Simulation summary

Compound; Space group; Method; Remark; Formation energy [eV per atom]
Ga2Ti6C; Fm-3m, #225; rev-vdW-DF2; doubtful: it includes the strain energy of another functional's geometry; -0.47
SnZrS3Se; Cm, #8; rev-vdW-DF2; -; -1.00
Fe3PtNi3; I4mm; DFT-r2SCAN; -; -0.07
Al3ZnLa3Si2; P-62m, #189; DFT-PBEsol; -; -0.56
Ag2ClI; I-42d, #122; PBEsol+D3(BJ); doubtful: it relaxed to a cell whose proportions differ from the given one's by over 8%; -0.38
GaAlPtRh2IrMn2; I2_12_12_1, #24; DFT-PBEsol; -; -0.53
TiCoGe2; P4/nmm; optPBE-vdW; doubtful: it includes the strain energy of another functional's geometry; -0.38
VMo2Se5Te; Cm, #8; HSE06+D3(BJ); doubtful: it includes the strain energy of another functional's geometry; -0.66
Sn2Ge8SeS5Te4; Amm2, #38; DFT-PBEsol; -; -0.19
AlInSe2; Cc, #9; DFT-r2SCAN; doubtful: it includes the strain energy of another functional's geometry; -0.75
Nb3W3Mo2; Immm; optPBE-vdW; doubtful: it includes the strain energy of another functional's geometry; -0.09
Y4SiAs2Se; I-4m2, #119; DFT-PBEsol; -; -1.49
CoAl4NiPt4; Amm2, #38; r2SCAN+rVV10; -; -0.79
Al4AgNi7Ti4; P-43m, #215; DFT-r2SCAN; -; -0.54
Ni2ZrSc; Fm-3m, #225; DFT-PBEsol; -; -0.43
CuYSTe; P2_1/c, #14; SevenNet-0+D3(BJ) (machine-learned potential); -; -1.25